DFT results

crystal & case & method & remark & thermodynamic energy threshold E$_{thr}$ at 0 K [eV] \\
\hline
the gas-phase ion-pair formation e⁻ + V(O)H → VO⁺ + H⁻ + e⁻ & - & PBE0-D3(BJ)//ωB97X-D3(BJ) & not checked against measurements & 9.17 \\
Rh(OH)⁺ + Cl + 2e⁻ channel in electron ionization of gaseous RhCl(OH) & - & r2SCAN-D4//ωB97X-D3(BJ) & not checked against measurements; a ground state's spin is unsure & 11.95 \\
gas-phase ion-pair formation e⁻ + SnCl2(NCMe) → SnCl2⁻ + MeCN⁺ + e⁻ & NCMe: acetonitrile & PBE0-D3(BJ)//ωB97X-D3(BJ) & not checked against measurements & 10.79 \\
electron-attachment-induced fragmentation of vapor-phase GeI$_{2}$ into GeI⁻ and neutral I & - & r2SCAN-D4//ωB97X-D3(BJ) & not checked against measurements & 1.14 \\
electron-attachment-induced fragmentation of vapor-phase IrBr$_{4}$ into IrBr$_{3}$⁻ and neutral Br & - & B2GP-PLYP-D3(BJ)//ωB97X-D3(BJ) & not checked against measurements; a ground state's spin is unsure & -1.27 \\
electron-attachment-induced fragmentation of vapor-phase MgClBr into MgCl⁻ and neutral Br & - & PBE0-D3(BJ)//ωB97X-D3(BJ) & not checked against measurements & 2.50 \\
gas-phase ion-pair formation e⁻ + Sn(OEt) → Sn⁻ + OEt⁺ (rearranged) + e⁻ & - & CCSD(T)//ωB97X-D3(BJ) & not checked against measurements & 8.27 \\
gas-phase DEA pathway from SnH(NH$_{2}$)$_{3}$ to the fragment anion NH$_{2}$⁻ and its neutral counterpart SnH(NH$_{2}$)$_{2}$ & - & B2GP-PLYP-D3(BJ)//ωB97X-D3(BJ) & not checked against measurements & 2.47 \\
the gas-phase dissociative ionization e⁻ + RuI2(CO) → RuI(CO)⁺ + I + 2 e⁻ & - & B2GP-PLYP-D3(BJ)//ωB97X-D3(BJ) & not checked against measurements; includes a large, rough spin-orbit shift & 10.60 \\
process IrOBr$_{4}$(g) + e⁻ → IrOBr$_{3}$(g) + Br⁺(g) + 2e⁻ & - & ωB97M-V//ωB97X-D3(BJ) & not checked against measurements & 12.46 \\
gas-phase dissociative ionization e⁻ + Rh(CO)(CNMe) → Rh(CNMe) + CO⁺ + 2 e⁻ & CNMe: methyl isocyanide & ωB97M-V//ωB97X-D3(BJ) & not checked against measurements & 15.91 \\
Co⁺ + H + 2e⁻ channel of gas-phase CoH electron ionization & - & CCSD(T)//ωB97X-D3(BJ) & not checked against measurements; spin-contaminated & 10.10 \\
the gas-phase dissociative electron attachment e⁻ + NiHBr → NiH⁻ + Br & - & B2GP-PLYP-D3(BJ)//ωB97X-D3(BJ) & not checked against measurements; a ground state's spin is unsure & 2.84 \\
the gas-phase dissociative electron attachment e⁻ + HfCl2 → HfCl⁻ + Cl & - & r2SCAN-D4//ωB97X-D3(BJ) & not checked against measurements & 4.80 \\
gas-phase dissociative ionization e⁻ + Rh(EtCp)(C2H4) → Rh(EtCp)⁺ + C2H4 + 2 e⁻ & - & ωB97M-V//ωB97X-D3(BJ) & not checked against measurements & 8.04 \\
electron-impact cracking of GeH(GeH$_{3}$) gas to GeH⁺ + GeH$_{3}$ + 2e⁻ & - & B2GP-PLYP-D3(BJ)//ωB97X-D3(BJ) & not checked against measurements & 10.10 \\